DFT results

* tetragonal barium triselenide (P4̄2₁m, no. 113): DFT (PBEsol) (remark: doubtful) ε(0) 16.5
* rhombohedral nickel sulphide (R3̄m, no. 166): optB86b-vdW electronic density of states near the Fermi level (within about 0.2 eV) 0.739 states/eV per atom, Fermi velocity averaged over the Fermi surface 3.945 10⁵ m/s
* trigonal RbCaSbI₆ (P312, no. 149), +1.5% equibiaxial strain in (0001): HSE06 hybrid DFT calculated Eg^dir 3.239 eV, E(ε) − E(0) 1.291 meV atom⁻¹, average in-plane stress (σxx + σyy)/2 (tensile > 0) 0.283 GPa
* KNaSbH (P3m1): HSE06 hybrid DFT formation energy -0.32 eV per atom
* Mg6SeS5 (P-62m): DFT (PBEsol) ⟨ε∞⟩ 5.755, isotropically averaged refractive index n(λ → ∞) 2.399, extraordinary minus ordinary refractive index 0.007
* monoclinic Zn₂Cd₂STe₃ (C2, no. 5): r2SCAN meta-GGA lowest q = 0 optical phonon frequency ν_opt (minus sign if imaginary) 46.67 cm⁻¹
* TaPt2Cu (I4/mmm): TM formation energy -0.56 eV per atom
* tetragonal Ba₄H₄IBr₃ (I4mm, no. 107): DFT (PBEsol) lowest q = 0 optical phonon frequency ν_opt (minus sign if imaginary) 57.72 cm⁻¹, ⟨ε∞⟩ 4.327, isotropically averaged refractive index n(λ → ∞) 2.080, extraordinary minus ordinary refractive index -0.007
* trigonal MgAgCl₃ (P3̄1m, no. 162), +1.2% equibiaxial strain in (112̄0): r2SCAN meta-GGA lowest q = 0 optical phonon frequency ν_opt (minus sign if imaginary) 23.72 cm⁻¹, ⟨ε∞⟩ 3.175, isotropically averaged refractive index n(λ → ∞) 1.782
* tetragonal Mg₂CdZnO₄ (P4̄m2, no. 115): MACE-MPA-0 (machine-learned potential) (remark: without LO-TO splitting) highest Γ-point phonon frequency 567 cm⁻¹
* orthorhombic InGa₆As₅Sb₂ (Imm2, no. 44), P = 4.5 GPa: HSE06 hybrid DFT calculated E_gap 0.94 eV
* orthorhombic chromium tetraboride (Immm, no. 71), -1.6% equibiaxial strain in (001): DFT (PBEsol) (remark: without LO-TO splitting) highest Γ-point phonon frequency 979 cm⁻¹
* orthorhombic TiTaRu₂ (Cmcm, no. 63): PET-OMat-S (machine-learned potential) formation energy -0.53 eV per atom
* rhombohedral SiBiTe₃ (R3̄, no. 148): DFT-LDA C13 16.37 GPa, C33 29.17 GPa, C44 14.42 GPa, VRH Poisson's ratio 0.265
* HfTiW6 (Cmmm): r2SCAN meta-GGA electrical resistivity at 300 K 10.5 μΩ cm
* monoclinic Cu₂HgIn₂Se₄S (Cm, no. 8): r2SCAN meta-GGA mean bond length at the S site for 4-fold coordination 2.408 Å, mean bond length at the Se site for 4-fold coordination 2.564 Å
* orthorhombic SnGe₈C₃ (Pmm2, no. 25): DFT (PBEsol) calculated E_gap 0.00 eV
* tetragonal BaMg₆Al₂ (P4/mmm, no. 123): PET-MAD-S 1.6 (machine-learned potential) incompressibility 37 GPa
* tetragonal Sr₂Ca₂Ru₄SiGe₃ (I4mm, no. 107), +2.4% equibiaxial strain in (001), other strain components zero: PBEsol+DMFT largest long-lived d-shell local moment in the paramagnetic state 0.000 Bohr magnetons, instantaneous d-shell moment (maximum over sites) 1.405 Bohr magnetons, quasiparticle mass enhancement 1.070
* titanium(III) nitride: SCAN+rVV10 electronic density of states near the Fermi level (within about 0.2 eV) 0.402 states/eV per atom, Fermi velocity averaged over the Fermi surface 7.374 10⁵ m/s
* monoclinic Li₂SnGeS₄ (Cm, no. 8): WC (remark: doubtful: it includes the strain energy of another functional's geometry) formation energy -0.80 eV per atom
* rhombohedral Zr₃S₂Se₄ (R3, no. 146), uniaxial strain ∥ [0001]: +2%, transverse dimensions constant: HSE06+D3 calculated E_gap 1.24 eV
* MgCd2Hg2Te5 (R3m): DFT (PBEsol) cell volume per atom 34.1 Å3/atom
* Ge2Sn5C (Pmm2): SOGGA electronic density of states near the Fermi level (within about 0.2 eV) 0.228 states/eV per atom